First-principles data

Compound  Case  Functional  Remark  Initial-state Zn 1s core-level binding energy shift relative to the Zn average in the defect-free film [eV]  Initial-state Zn 1s core-level binding energy shift relative to the same atom in the defect-free structure [eV]
a-InGaZnO (In:Ga:Zn = 1:1:2)  Zn atom (bonded to 4 O; 2.39 Å from the defect) at interstitial H (charge -1; as a hydroxyl; nearest metals Zn at 2.4 Å, Zn at 2.4 Å, Zn at 2.5 Å, Zn at 2.8 Å and In at 2.9 Å)  DFT-r2SCAN  not checked against measurements; a learned potential made the glass; it may ionize in a larger cell; metals trap two of the electrons, and in HSE06 such forms are almost never as stable as charge +1; includes a lasting rearrangement of the glass; without the cell's charged background, about 0.2 eV higher per unit of positive charge; with the core hole its sign may differ  0.09  0.14
a-InGaZnO (In:Ga:Zn = 2:1:3)  Zn atom (bonded to 5 O; 3.39 Å from the defect) at an O vacancy holding one H (charge +1; as H on metal; the missing O was bonded to 1 In and 2 Zn; nearest metals Zn at 1.8 Å, In at 2.0 Å, Zn at 2.6 Å, Zn at 3.4 Å and Zn at 3.4 Å)  DFT-r2SCAN  not checked against measurements; a learned potential made the glass; without the cell's charged background, about 0.2 eV higher per unit of positive charge; with the core hole its sign may differ  -0.19  0.05
a-InZnO (In:Zn = 1:3)  Zn atom (bonded to 4 O; 3.43 Å from the defect) at an O vacancy holding one H (charge -1; as H on metal; the missing O was bonded to 2 In and 2 Zn; nearest metals Zn at 1.9 Å, In at 1.9 Å, Zn at 2.1 Å, In at 2.4 Å and Zn at 2.7 Å)  DFT-r2SCAN  not checked against measurements; a learned potential made the glass; it may ionize in a larger cell; metals trap two of the electrons, and in HSE06 such forms are almost never as stable as charge +1; without the cell's charged background, about 0.2 eV higher per unit of positive charge; with the core hole its sign may differ  0.05  -0.04
amorphous In-Zn oxide (In:Zn = 1:1)  Zn atom (bonded to 4 O; 3.74 Å from the defect) at an O vacancy with one H 2.3 Å away (charge -1; as H on metal; the missing O was bonded to 1 In and 3 Zn; the metals nearest to the vacant site are In at 1.9 Å, Zn at 2.0 Å, Zn at 2.2 Å, Zn at 2.2 Å and In at 3.0 Å)  DFT-r2SCAN  not checked against measurements; a learned potential made the glass; it may ionize in a larger cell; metals trap two of the electrons, and in HSE06 such forms are almost never as stable as charge +1; without the cell's charged background, about 0.2 eV higher per unit of positive charge; with the core hole its sign may differ  -0.05  -0.30
amorphous In-Ga-Zn oxide (In:Ga:Zn = 5:1:6)  Zn atom (bonded to 4 O; 3.74 Å from the defect) at an O vacancy with one H 2.7 Å away (charge -1; as H on metal; the missing O was bonded to 1 In, 1 Ga and 1 Zn; the metals nearest to the vacant site are Ga at 1.6 Å, Zn at 1.7 Å, In at 2.3 Å, Zn at 3.2 Å and Zn at 3.7 Å)  DFT-r2SCAN  not checked against measurements; a learned potential made the glass; it may ionize in a larger cell; metals trap two of the electrons, and in HSE06 such forms are almost never as stable as charge +1; without the cell's charged background, about 0.2 eV higher per unit of positive charge; with the core hole its sign may differ  -0.04  0.04
a-InZnO (In:Zn = 1:2)  Zn atom (bonded to 4 O; 3.85 Å from the defect) at interstitial H (charge -1; as a hydroxyl; nearest metals In at 2.5 Å, In at 2.6 Å, In at 2.8 Å, In at 2.9 Å and In at 3.3 Å)  DFT-r2SCAN  not checked against measurements; a learned potential made the glass; metals trap two of the electrons, and in HSE06 such forms are almost never as stable as charge +1; includes a lasting rearrangement of the glass; without the cell's charged background, about 0.2 eV higher per unit of positive charge; with the core hole its sign may differ  -0.13  -0.24
amorphous In-Ga-Zn oxide (In:Ga:Zn = 4:1:1)  Zn atom (bonded to 5 O; 2.45 Å from the defect) at interstitial H (charge -1; as a hydroxyl; nearest metals Zn at 2.5 Å, In at 2.5 Å, In at 2.7 Å, In at 2.8 Å and In at 3.0 Å)  DFT-r2SCAN  not checked against measurements; a learned potential made the glass; metals trap two of the electrons, and in HSE06 such forms are almost never as stable as charge +1; includes a lasting rearrangement of the glass; without the cell's charged background, about 0.2 eV higher per unit of positive charge; with the core hole its sign may differ  0.19  0.44
amorphous In-Ga-Zn oxide (In:Ga:Zn = 1:3:6)  Zn atom (bonded to 4 O; 3.91 Å from the defect) at interstitial H (charge -1; as H on metal; nearest metals Zn at 1.7 Å, Zn at 1.8 Å, Zn at 1.9 Å, Zn at 2.4 Å and Ga at 3.1 Å)  DFT-r2SCAN  not checked against measurements; a learned potential made the glass; usually not the lowest form at this charge; includes a lasting rearrangement of the glass; without the cell's charged background, about 0.2 eV higher per unit of positive charge; with the core hole its sign may differ  0.06  -0.20
a-GaZnO (Ga:Zn = 1:5)  Zn atom (bonded to 4 O and 1 H; to 4 O without the defect; 1.80 Å from the defect) at interstitial H (charge -1; as H on metal; nearest metals Zn at 1.6 Å, Zn at 1.8 Å, Zn at 3.0 Å, Zn at 3.0 Å and Zn at 3.2 Å)  DFT-r2SCAN  not checked against measurements; a learned potential made the glass; usually not the lowest form at this charge; without the cell's charged background, about 0.2 eV higher per unit of positive charge; with the core hole its sign may differ  -0.04  -0.30
a-InGaZnO (In:Ga:Zn = 3:1:1)  Zn atom (bonded to 4 O; 3.49 Å from the defect) at interstitial H (charge -1; as H on metal; nearest metals Zn at 1.6 Å, In at 1.9 Å, In at 2.3 Å, Zn at 3.0 Å and Zn at 3.5 Å)  DFT-r2SCAN  not checked against measurements; a learned potential made the glass; usually not the lowest form at this charge; without the cell's charged background, about 0.2 eV higher per unit of positive charge; with the core hole its sign may differ  0.11  0.01
amorphous In-Zn oxide (In:Zn = 1:5)  Zn atom (bonded to 3 O and 1 H; to 4 O without the defect; 1.69 Å from the defect) at an O vacancy holding two H (charge +2; as one H on metal and a hydroxyl; the missing O was bonded to 4 Zn; nearest metals Zn at 1.9 Å, Zn at 2.0 Å, Zn at 2.2 Å, Zn at 2.4 Å and Zn at 2.7 Å)  DFT-r2SCAN  not checked against measurements; a learned potential made the glass; without the cell's charged background, about 0.2 eV higher per unit of positive charge; with the core hole its sign may differ  0.57  0.73
a-InZnO (In:Zn = 2:1)  Zn atom (bonded to 4 O; 3.88 Å from the defect) at interstitial H (charge -1; as H on metal; nearest metals In at 1.9 Å, In at 2.0 Å, In at 2.2 Å, In at 3.0 Å and Zn at 3.3 Å)  DFT-r2SCAN  not checked against measurements; a learned potential made the glass; usually not the lowest form at this charge; includes a lasting rearrangement of the glass; without the cell's charged background, about 0.2 eV higher per unit of positive charge; with the core hole its sign may differ  0.29  0.01
amorphous In-Ga-Zn oxide (In:Ga:Zn = 2:3:1)  Zn atom (bonded to 4 O; 2.70 Å from the defect) at an O vacancy (charge +2; the missing O was bonded to 2 Ga and 1 Zn; nearest metals Ga at 2.0 Å, Zn at 2.1 Å, Zn at 2.7 Å, Ga at 3.2 Å and Ga at 3.2 Å)  DFT-r2SCAN  not checked against measurements; a learned potential made the glass; includes a lasting rearrangement of the glass; without the cell's charged background, about 0.2 eV higher per unit of positive charge; with the core hole its sign may differ  0.01  0.12
a-GaZnO (Ga:Zn = 1:2)  Zn atom (bonded to 4 O; 3.90 Å from the defect) at an O vacancy (charge +2; the missing O was bonded to 1 Ga and 2 Zn; nearest metals Zn at 2.1 Å, Zn at 2.1 Å, Ga at 2.5 Å, Zn at 2.9 Å and Zn at 3.3 Å)  DFT-r2SCAN  not checked against measurements; a learned potential made the glass; includes a lasting rearrangement of the glass; without the cell's charged background, about 0.2 eV higher per unit of positive charge; with the core hole its sign may differ  0.26  -0.04
amorphous In-Ga-Zn oxide (In:Ga:Zn = 1:4:1)  Zn atom (bonded to 4 O; 3.17 Å from the defect) at an O vacancy holding two H (charge 0; as two H on metals; the missing O was bonded to 1 In, 1 Ga and 1 Zn; nearest metals Zn at 2.1 Å, Ga at 2.2 Å, In at 2.6 Å, Ga at 2.8 Å and Zn at 3.1 Å)  DFT-r2SCAN  not checked against measurements; a learned potential made the glass; with the core hole its sign may differ  0.24  -0.03
a-InGaZnO (In:Ga:Zn = 4:2:3)  Zn atom (with a share of the trapped electrons; neighbours O at 1.91, 1.98 and 2.33 Å; nearest metal Ga at 2.50 Å; 1.72 Å from the defect) at an O vacancy (charge 0; the missing O was bonded to 1 In, 1 Ga and 2 Zn; nearest metals Ga at 1.5 Å, Zn at 1.7 Å, Zn at 2.1 Å, In at 2.4 Å and Zn at 3.4 Å)  DFT-r2SCAN  not checked against measurements; a learned potential made the glass; with the core hole its sign may differ  0.93  0.41